Bi<sub>3</sub>Sb<sub>5</sub>S<sub>6</sub>Se<sub>6</sub>, nanosheet by PET-OMat-S (machine-learned potential) (remark: doubtful: it includes the strain energy of another functional's geometry) → mixing enthalpy ΔH<sub>mix</sub> with respect to Bi<sub>4</sub>S<sub>3</sub>Se<sub>3</sub> and Sb<sub>4</sub>S<sub>3</sub>Se<sub>3</sub> in the same 2D structure -2.659 meV atom⁻¹